Calculated properties

Task: estimate the MACE-MPA-0 (machine-learned potential) result for MgGeTi2O6 (space group R3) (remark: doubtful: the cell and its end members may not have kept one structure).
Answer: energy of mixing from MgTiO3 and GeTiO3 in the R-3 structure 95.80 meV/atom